Within r2SCAN, Y8PtAg2 (C2/m) is found to have a volume of 27.5 Å³/atom.

LaSc2Cu2Ga2 (R-3m, No. 166) was studied in r2SCAN, where its volume equals 20.2 Å³/atom.